compound	symmetry	case	theory	remark	result
trigonal Sr2LaTe3	P-3m1	-	PBEsol	-	elastic constant C33 63.32 GPa; elastic constant C44 37.49 GPa; polycrystalline Poisson's ratio ν (Hill average) 0.265; aggregate compressional wave velocity VP 3.668 km/s; transverse elastic wave velocity in the polycrystal 2.074 km/s; Debye temperature from elastic constants 210.8 K
trigonal Ta5Mo	P-3m1	-	HSE06	doubtful: it includes the strain energy of another functional's geometry	E_f -0.06 eV/atom
trigonal HfNbCSn	P-3m1	neutral vacant Hf site (Va(Hf)), simulation box of 32 atoms	r2SCAN	-	electronic DOS in a window of about ±0.4 eV centered on the Fermi energy 0.367 states/eV per atom
rhombohedral cesium hexafluoroiodate(V)	R-3	-	PBEsol	-	bulk elastic modulus 9 GPa